Calculations on Nb-doped HfO<sub>2</sub> (polar phase, isolated dopant, Δμ(O) = −3.5 eV) with VASP (PBEsol, Makov-Payne) yield a relaxation energy of the first electron of 0.791 eV, an optical depth of the first electron of 2.18 eV and a binding energy of 0.000 eV.

Calculations on O (CN = 4) neighboring Sn and Nb (Y<sub>2</sub>O<sub>3</sub> host, Δμ(O) = −3 eV) with VASP (PBEsol, Makov-Payne) yield a relaxation energy of the first electron of 1.12 eV, an optical depth of the first electron of 2.88 eV and a correlation energy U of -0.415 eV.

With our DFT code (r2SCAN, Freysoldt), we obtain for N at a three-coordinated site adjacent to Ge in ZrO<sub>2</sub> (Δμ(O) = −2 eV) a relaxation energy of the first electron of 1.39 eV, an optical depth of the first electron of 1.93 eV and a correlation energy U of -0.0682 eV.